DFT results

Cu<sub>2</sub>SiTe<sub>2</sub>Se (Cmc2<sub>1</sub>), C interstitial by r2SCAN, against HSE06's band edges -> acceptor transition level relative to the valence band maximum 0.25 eV, energy separation between the deepest defect level and the nearest band edge 0.25 eV
Cu<sub>2</sub>CdGeTeS<sub>3</sub> (Cm), substitutional Sb on the S site by r2SCAN, against HSE06's band edges -> acceptor transition level relative to the valence band maximum 0.98 eV, energy separation between the deepest defect level and the nearest band edge 0.22 eV
Be<sub>2</sub>GeSiN<sub>4</sub> (I-4), substitutional Tl on the Ge site by r2SCAN, against HSE06's band edges -> acceptor transition level relative to the valence band maximum 1.22 eV, energy separation between the deepest defect level and the nearest band edge 1.22 eV
SnGe<sub>7</sub>Te<sub>8</sub> (R3m), C interstitial by a hydrogen-like model (on r2SCAN+rVV10's band mass) (remark: a hydrogen-like estimate) -> acceptor transition level relative to the valence band maximum 0.00 eV, energy separation between the deepest defect level and the nearest band edge 0.00 eV
Cd4Te3Se (P-43m), Li on Cd's site by a hydrogen-like model (on r2SCAN+rVV10's band mass) (remark: a hydrogen-like estimate) -> acceptor transition level relative to the valence band maximum 0.08 eV, energy separation between the deepest defect level and the nearest band edge 0.08 eV
Ge<sub>4</sub>SeS<sub>3</sub> (P-1), substitutional Co on the Ge site by r2SCAN+rVV10, against HSE06's band edges -> acceptor transition level relative to the valence band maximum 0.65 eV, energy separation between the deepest defect level and the nearest band edge 0.65 eV
CdBe4Te5 (I-4m2), O on Te's site by r2SCAN+rVV10, against HSE06's band edges -> acceptor transition level relative to the valence band maximum 0.73 eV, energy separation between the deepest defect level and the nearest band edge 1.08 eV
InGa<sub>3</sub>N<sub>4</sub> (Cm), substitutional Ni on the Ga site by r2SCAN, against HSE06's band edges -> acceptor transition level relative to the valence band maximum 1.62 eV, energy separation between the deepest defect level and the nearest band edge 0.56 eV